Calculated properties

We ran r²SCAN+rVV10 on the reaction [C2H3O2]* + HfCpCl3 → Cl* + [C2H3O2]Hf(C5H5)Cl2 (HfCpCl3 = trichloro(cyclopentadienyl)hafnium) at a full inhibitor layer of acetic acid (bound by AcOH + OH* → C2H3O2* + H2O; 3.4 per nm²), less one molecule per cell, on amorphous SiO2 surface bearing 4.1 OH groups per nm² (in-plane cell area 1.45 nm²) (remark: an unconfirmed saddle; one patch of a glass that a learned potential made; the slab has a lower form) and found that its atoms-in-molecules (AIM) charge of the reacting Si atom at the transition state is 3.30 e, its atoms-in-molecules (AIM) charge of the reacting O atom at the transition state is -1.41 e, its atoms-in-molecules (AIM) charge of the reacting Hf atom at the transition state is 2.40 e and its atoms-in-molecules (AIM) charge of the reacting Cl atom at the transition state is -0.67 e.
We ran r²SCAN+rVV10 on the reaction Mo(CO)6 → MoC6O6(NH2)* (in which the surface's Si-N bond parts, with what it took from the surface in brackets) at a full inhibitor layer of acetylacetone (enol) (bound by Hacac + NH2* → C5H7O2* + NH3; 3.4 per nm²), less one molecule per cell, on amorphous Si3N4 surface with 4.3 NH2 nm⁻² and 4.3 NH nm⁻² (in-plane cell area 1.16 nm²) (remark: an unconfirmed saddle; one patch of a glass that a learned potential made; the slab has a lower form) and found that its atoms-in-molecules (AIM) charge of the reacting Si atom at the transition state is 3.07 e, its atoms-in-molecules (AIM) charge of the reacting N atom at the transition state is -1.39 e, its atoms-in-molecules (AIM) charge of the reacting C atom at the transition state is 0.96 e and its atoms-in-molecules (AIM) charge of the reacting O atom at the transition state is -1.40 e.
We ran r²SCAN+rVV10 on the reaction Si(OH)(OtBu)3 → Si(OtBu)3* + OH* (Si(OH)(OtBu)3 = tris(tert-butoxy)(hydroxy)silane) on clean Ru(0001) (in-plane cell area 1.01 nm²) (remark: crowded by its periodic images) and found that its atoms-in-molecules (AIM) charge of the reacting Si atom at the transition state is 3.06 e and its atoms-in-molecules (AIM) charge of the reacting O atom at the transition state is -1.38 e.
We ran r²SCAN+rVV10 on the reaction O-H* + SiH2(NEt2)2 → O-SiH2(NEt2)* + HNEt2 (first ligand exchange) on hydroxyl-terminated α-Al2O3(0001), 15.3 bridging OH per nm² (in-plane supercell area 1.37 nm²) and found that its Bader partial charge of the reacting silicon atom at the transition state is 3.08 e and its Bader partial charge of the reacting nitrogen atom at the transition state is -1.44 e.
When the reaction Si-H* + HfCl4 → Si-Cl* + HfHCl3 on 4H-SiC(0001), with one H on each top Si atom (0.98 nm² cell) is calculated with r²SCAN+rVV10 (remark: on the hexagonally stacked one of this polytype's two terraces), the atoms-in-molecules (AIM) charge of the reacting Si atom at the transition state is 2.79 e, the atoms-in-molecules (AIM) charge of the reacting H atom at the transition state is -0.68 e, the atoms-in-molecules (AIM) charge of the reacting Hf atom at the transition state is 2.39 e and the atoms-in-molecules (AIM) charge of the reacting Cl atom at the transition state is -0.66 e.
We ran r²SCAN+rVV10 on the reaction SiMe3Cl → SiMe3* + Cl* (dissociative adsorption) on bare TiN(100) (1.16 nm² cell) (remark: its electronic state is in doubt) and found that its Bader partial charge of the reacting silicon atom at the transition state is 2.43 e and its Bader partial charge of the reacting chlorine atom at the transition state is -0.73 e.
When the reaction SiH3(NSi2H6) → SiH3* + NSi2H6* on bare W(110) (1.13 nm² cell) is calculated with r²SCAN+rVV10, the atoms-in-molecules (AIM) charge of the reacting Si atom at the transition state is 1.39 e and the atoms-in-molecules (AIM) charge of the reacting N atom at the transition state is -2.11 e.